When Ti3C2Ga MAX phase is calculated with PBEsol, the energy of formation is -0.90 eV/atom. We ran GFN1-xTB (tight binding) on Ag2PbBr4 (C2/m) (+0.75% biaxial strain in the (010) plane) (remark: doubtful: it relaxed to a cell whose proportions differ from the given one's by over 8%) and found that its volume is 30.4 Å³/atom. When ScTiPt4Al2 (P4/mmm) (in the unit cell of ScTiNi4Al2) is calculated with PBEsol, the density of states within about 0.2 eV of the Fermi level is 0.574 states/eV per atom. We ran HSE06 on calcium disulfide (C2/c) and found that its computed band gap is 2.28 eV. We ran optPBE-vdW on Ca2MgNSb (P4/mmm) and found that its elastic constant C44 is 62.94 GPa, its Poisson's ratio (Hill average) is 0.178, its longitudinal speed of sound in a polycrystal is 5.916 km/s, its transverse speed of sound in a polycrystal is 3.702 km/s and its elastic Debye temperature is 439.8 K. When Ca2AgPtIn4 (Amm2) is calculated with PET-OMat-S (machine-learned potential), the transverse speed of sound in a polycrystal is 1.790 km/s and the elastic Debye temperature is 206.6 K. When In2Ga3As4Sb (Cm) is calculated with LC-ωPBE, the computed smallest direct gap is 5.336 eV. We ran PET-OMAD-S (machine-learned potential) on CuIn3P2Se2 (P-4m2) and found that its bulk modulus is 62 GPa.